Computed values

* AlB4N5 in R3m: GFN1-xTB (tight binding) directional harmonic mean hole mass ⟨1/mh*⟩⁻¹ 2.795 m0
* BaFNSr in R3m: DFT (r2SCAN) (remark: doubtful) directional harmonic mean hole mass ⟨1/mh*⟩⁻¹ 5.520 m0
* Bi4S4I3Cl in P3m1: HSE06+D3(BJ) (remark: doubtful) directional harmonic mean hole mass ⟨1/mh*⟩⁻¹ 0.552 m0
* Rb2MgSiSe4 in I-42m: DFT-PBEsol (remark: doubtful) directional harmonic mean hole mass ⟨1/mh*⟩⁻¹ 1.380 m0
* F4Na2O2W in C2/m: DFT-PBEsol (remark: doubtful) directional harmonic mean hole mass ⟨1/mh*⟩⁻¹ 2.738 m0
* CsF2H in R-3m: vdW-DF (remark: doubtful) directional harmonic mean hole mass ⟨1/mh*⟩⁻¹ 3.944 m0
* ordered In0.5Ga0.5S in P3m1: DFT (LDA) directional harmonic mean hole mass ⟨1/mh*⟩⁻¹ 0.270 m0, Voigt–Reuss–Hill shear modulus 20.82 GPa, aggregate Young's modulus Y (VRH) 52.23 GPa, C11 98.52 GPa, C12 31.88 GPa
* AuBiS2 in R-3m: WC directional harmonic mean hole mass ⟨1/mh*⟩⁻¹ 0.581 m0
* F2HNa3 in P-3m1: DFT-PBEsol (remark: doubtful) directional harmonic mean hole mass ⟨1/mh*⟩⁻¹ 1.736 m0
* AcAs4K2LaLi4 in C2/m: SCAN+rVV10 directional harmonic mean hole mass ⟨1/mh*⟩⁻¹ 0.389 m0
* ordered Sn0.75Ge0.25S in Pm: rVV10 directional harmonic mean hole mass ⟨1/mh*⟩⁻¹ 0.402 m0, Voigt–Reuss–Hill shear modulus 18.07 GPa, aggregate Young's modulus Y (VRH) 45.46 GPa, polycrystalline Poisson's ratio ν (Hill average) 0.258
* In2AlGa2P4As in Cm: DFT (r2SCAN) directional harmonic mean hole mass ⟨1/mh*⟩⁻¹ 0.346 m0, ω_max(Γ) of the simulation cell 425.2 cm-1, In2Al3P4As–In2Ga3P4As mixing energy (Imm2 endmembers as reference) -0.833 meV/atom
* Br2CaPbTe in P2/m: TASK directional harmonic mean hole mass ⟨1/mh*⟩⁻¹ 1.158 m0
* BiInO2S in P4mm: hybrid DFT (HSE06) (remark: doubtful) directional harmonic mean hole mass ⟨1/mh*⟩⁻¹ 0.825 m0
* CdHg2Zn2Te5 in R3m: DFT (LDA) directional harmonic mean hole mass ⟨1/mh*⟩⁻¹ 0.073 m0
* Ag3BiO6Tl2 in C2/m: hybrid DFT (HSE06) directional harmonic mean hole mass ⟨1/mh*⟩⁻¹ 2.360 m0, Voigt–Reuss–Hill shear modulus 23.16 GPa, aggregate Young's modulus Y (VRH) 64.62 GPa, ω_max(Γ) of the simulation cell 551.7 cm-1, polycrystalline Poisson's ratio ν (Hill average) 0.395, longitudinal sound velocity vl (polycrystalline) 3.967 km s⁻¹
* MgCd2HgS4 in Pm: DFT (r2SCAN) directional harmonic mean hole mass ⟨1/mh*⟩⁻¹ 0.452 m0
* KNa5H4F2 in Cm: DFT-PBEsol (remark: doubtful) directional harmonic mean hole mass ⟨1/mh*⟩⁻¹ 2.471 m0
* Bi2KLiMg2 in P4mm: DFT (r2SCAN) (remark: doubtful) directional harmonic mean hole mass ⟨1/mh*⟩⁻¹ 0.369 m0
* Au2K2SSe3 in Amm2: optB88-vdW directional harmonic mean hole mass ⟨1/mh*⟩⁻¹ 1.768 m0
* B2GaP3 in P3m1: DFT (r2SCAN) directional harmonic mean hole mass ⟨1/mh*⟩⁻¹ 0.278 m0
* LuTiNO2 in I212121: r²SCAN+D3(BJ) directional harmonic mean hole mass ⟨1/mh*⟩⁻¹ 0.873 m0
* BiSSe3Tl2Y in Pm: DFT-PBEsol directional harmonic mean hole mass ⟨1/mh*⟩⁻¹ 0.361 m0, Voigt–Reuss–Hill shear modulus 24.04 GPa, aggregate Young's modulus Y (VRH) 61.18 GPa, ω_max(Γ) of the simulation cell 219.3 cm-1, YTl2BiS4–YTl2BiSe4 mixing energy (P2/m endmembers as reference) -1.124 meV/atom, polycrystalline Poisson's ratio ν (Hill average) 0.272
* As2GeMg2P2Sn in C2: DFT (r2SCAN) directional harmonic mean hole mass ⟨1/mh*⟩⁻¹ 0.283 m0, ω_max(Γ) of the simulation cell 357.6 cm-1, Mg2SnGeP4–Mg2SnGeAs4 mixing energy (I-4 endmembers as reference) 3.861 meV/atom